According to hybrid DFT (HSE06), a near-interfacial B atom occupying one Si site in a stack of SiO₂ on the polar planes of 4H-SiC (1.5 Å from the SiO₂/4H-SiC(000-1) interface (C face, interface 2), on the SiC side, site bonded to 4 C) (remark: one site in one model; shallow levels aren't counted) has a q(EF = E_VBM), 4H-SiC of 1 e and a lowest-formation-energy charge state at the 4H-SiC conduction band minimum of -1 e.